With HSE06, we obtain for the (110) Sc4Te4Se surface [C2/m, No. 12] (15.1-Å-thick slab) an electronic DOS in a window of about ±0.2 eV centered on the Fermi energy of 0.362 states/eV per atom.

With TASK, we obtain for a Pd_Si center (site 1 of 4) in 8H-silicon carbide (dopant: Pd, 12.5%) a calculated HOMO-LUMO gap of 0.000 eV.

With optB86b-vdW, we obtain for the (100) TiNbSb surface [P4/nmm, No. 129] (8.8-Å-thick slab) (remark: doubtful: it includes the strain energy of another functional's geometry) a specific surface energy of 1.94 J m⁻².

With PBEsol, we obtain for ordered In2Se0.25S0.75 [Cm, No. 8] a formation energy of -0.31 eV atom⁻¹.

With HSE06, we obtain for the (11-20) MgPb2Sn2S5 surface [R3m, No. 160] (6.0-Å-thick slab) an electron affinity χ of 3.72 eV.

Calculations on Y9AgPd5Cu3 [Cm, No. 8] (distant dopant pair) with WC yield an electronic DOS in a window of about ±0.4 eV centered on the Fermi energy of 0.709 states/eV per atom.

Calculations on a Sb_Si center (site 4 of 5) in Ta3Si5C8 [Pm, No. 6] (1/10 substitution) with HSE06 yield a substitution energy of 1.91 eV.

Calculations on YRuIrB2 [I-4m2, No. 119] with SG4 yield an electronic DOS in a window of about ±0.4 eV centered on the Fermi energy of 0.315 states/eV per atom.